Simulation summary

crystal  symmetry  case  functional  remark  valence band maximum below the vacuum level [eV]  measured
rhombohedral SrCa4S5(11-20)  R-3m  6.1 Å thick layer  PBEsol  -  3.98  -
akimotoite (MgSiO3)  R-3  (0001) surface, 9.2 Å film  PBE+D3  -  5.10  -
MgSe  -  (11-20) film, about 8 Å thick  HSE06  -  6.94  -
A-type Sc2O3(11-20)  -  10.1 Å thick layer  r²SCAN  -  5.06  -
rhombohedral Pb5S4Se(11-20)  R-3m  8.4 Å thick layer  MS2  -  4.71  -
AlN  Fm-3m  (001) surface, 22.2 Å film  PBEsol  -  4.73  AlN (P63mc): ionisation energy = 9.5 eV (air-exposed epitaxial film, unchanged after sputter and anneal, synchrotron ARUPS)
6H-CdI2  P-3m1  free-standing 2D crystal, 2 monolayers  HSE06  -  6.93  -
InP  -  (110) thin film, roughly 8 Å in thickness, outermost P sites occupied by Sb  LAK  -  4.36  -
monoclinic Li3GaAl2O6(100)  C2/m  4.3 Å thick layer  PBE0@PBE  -  6.24  -
SnSb2S2Te2  -  free-standing 2D crystal, in-plane strain εxx = εyy = -0.5%  HSE06  doubtful  4.66  -
SnS  Pnma  (010) surface, 8.0 Å film  r²SCAN  -  5.30  SnS (Pnma): ionisation energy = 4.71 eV (single crystal, 300 K, XPS)
trigonal Ga2AlSb3(11-20)  P3m1  8.8 Å thick layer  r²SCAN  -  4.86  -
trigonal MoSeTe  P-3m1  free-standing 2D crystal, 3 monolayers  HSE06@PBE  doubtful  4.28  -
MnBi2Te4  R-3m  sheet, 2 layers  optB88-vdW  -  5.00  -
cubic BN(110)  F-43m  14.0 Å thick layer  PBEsol  -  6.74  -
rhombohedral Al2SeS  R3m  free-standing 2D crystal, 1L  LDA  -  6.23  -
GaSb  -  (110) thin film, roughly 11 Å in thickness, outermost Sb sites occupied by Bi  PBE  -  4.09  -
orthorhombic InS(001)  Pnnm  5.9 Å thick layer  PBE+D4  -  5.44  -
orthorhombic NaGeNO(100)  Pca2_1  5.6 Å thick layer  PBEsol  -  5.61  -
2H-WSSe  -  free-standing 2D crystal, 2 monolayers  HSE06  doubtful  6.10  -
rutile-type SiO2(100)  -  8.5 Å thick layer  HSE06@PBE  -  10.03  SiO2 (amorphous): ionisation energy = 9.4 eV
monoclinic HfSnS4  C2/m  free-standing 2D crystal, 2 monolayers  rSCAN  -  6.92  -
monoclinic Hf2TiS6  C2/m  free-standing 2D crystal, 2 monolayers  LDA  -  6.33  -
LaI3  R-3  sheet, 1 layer  PBE+D4  -  6.82  -
trigonal MgZnSSe(11-20)  P3m1  16.1 Å thick layer  PBE  -  5.98  -
hexagonal CsLuS2(11-20)  P6_3/mmc  3.9 Å thick layer  PBEsol  -  5.11  -
Pb3GeSSe2Te  -  free-standing 2D crystal  PBE  doubtful  4.60  -
CsCl-type CsBr(110)  -  6.0 Å thick layer  HSE06@PBE  -  6.11  CsBr (Pm-3m): ionisation energy = 7.29 eV (photoelectric threshold)
orthorhombic MgZnO2(100)  Pmn2_1  8.3 Å thick layer  PBE  -  5.75  -
orthorhombic TiGeO4(010)  Cmmm  16.1 Å thick layer  PBE0  -  9.22  -
tetragonal KAuCl4(100)  I4/mcm  10.6 Å thick layer  HSE06@PBE  -  7.97  -
Ge-III(001)  -  H-terminated 7.1 Å slab  PBE  -  5.19  -